Computed values

tetragonal AlTi in P4/mmm, freestanding [100]-oriented nanowire, 1.28 nm in diameter,, indices of the four-atom cell, 32 atoms per repeat, as Al16Ti16 by r2SCAN → fraction of bulk bonds broken in the ideal cut (bond cutoff 3.37 Å) 22 %, fraction of undercoordinated atoms in the ideal bulk-cut structure 62 %
monoclinic HfO2, (Si_{Hf}–Zr_{Hf}) defect complex, charge -1, C1 symmetry by r2SCAN → average distance between the defect Si atom and 3 neighboring O atoms 1.679 angstrom, total spin moment m_spin 1 μ_B
atomic Rh adsorbed on Al/Rh-terminated RhAl(110) precovered with 4.0 Al(CH3) per nm², 1.01 nm² cell by rev-vdW-DF2 (remark: this method missed its lab check on clean surfaces) → E_f vs. bulk Rh -0.52 eV, E_ads − E_ads(clean surface), positive if weaker -1.55 eV
non-crystalline In2O3, In atom (bonded to 6 O; 3.89 Å from the defect) at interstitial H (charge -1; as H on metal; nearest metals In at 2.1 Å, In at 2.2 Å, In at 2.4 Å, In at 2.5 Å and In at 3.2 Å) by r2SCAN (remark: such values missed their lab check, which had only other elements; a learned potential made the glass; usually not the lowest form at this charge; includes a lasting rearrangement of the glass) → ¹¹⁵In quadrupolar coupling constant C_Q -109 MHz, electric field gradient asymmetry parameter 0.45
isolated Ag adatom on the bare TaC(100) surface by transition-state theory on r2SCAN+rVV10 (remark: this method missed its lab check on barriers; only a scale, as the barrier is under 3 kT) → rate constant k_hop(25 °C) per path, easiest direction 4.3e+10 s⁻¹, rate constant k_hop(100 °C) per path, easiest direction 7.4e+10 s⁻¹, rate constant k_hop(250 °C) per path, easiest direction 1.4e+11 s⁻¹, rate constant k_hop(400 °C) per path, easiest direction 1.9e+11 s⁻¹
adsorbed HCl on NiAl(110) (mixed Al/Ni termination, H precoverage 12.8 nm⁻²), 0.94 nm² cell by rev-vdW-DF2 (remark: this method missed its lab check on clean surfaces) → adsorption energy, with more negative values meaning stronger binding -0.23 eV, E_ads − E_ads(clean surface), positive if weaker 0.01 eV
zinc diffusing along a symmetric Σ3 (112)[1-10] tilt grain boundary in BCC molybdenum by PBEsol (remark: the same calculation in r2SCAN missed its lab check) → total activation energy for diffusion along [1-10] 3.98 eV, total activation energy for diffusion along [11-1] 3.79 eV, activation energy in the easiest direction minus the bulk value -0.39 eV, effective boundary activation energy with segregation, Q_gb + E_seg, minus the bulk activation energy (lowest-Q direction) -0.55 eV
gaseous CoCp(NMe3), name: (cyclopentadienyl)(trimethylamine)cobalt by ωB97M-V//ωB97X-D3(BJ) → energy of the optimised cation relative to the vertically ionised molecule -0.07 eV